DFT results

With PBEsol, we obtain for antipolar orthorhombic Pbca Hf0.5Zr0.5O2 with a samarium cation fraction of 12.5% and a compensating oxygen-vacancy concentration of 3.12% of O sites (zero stress, one Hf14Zr14Sm4O62 special quasirandom structure (SQS)) (remark: not checked against measurements) a shortest axis of the pseudocubic unit cell of 5.073 Å, an intermediate pseudocubic lattice constant of 5.134 Å and a maximum pseudocubic lattice parameter of 5.264 Å.
Calculations on antipolar orthorhombic Pbca HfO2 with a barium cation fraction of 3.12% and a compensating oxygen-vacancy concentration of 1.56% of O sites (lattice-matched to the polar phase's (001) plane under 0% biaxial strain, own minimum-energy orientation, cation disorder from a single Hf31BaO63 SQS) with LDA (remark: not checked against measurements) yield a shortest axis of the pseudocubic unit cell of 4.979 Å, an intermediate pseudocubic lattice constant of 5.020 Å and a maximum pseudocubic lattice parameter of 5.202 Å.